First-principles data

Formula; Symmetry; Theory; Electron effective mass [mₑ]
ZrPt₂S₃Se₃; Cm, no. 8; rVV10; 0.42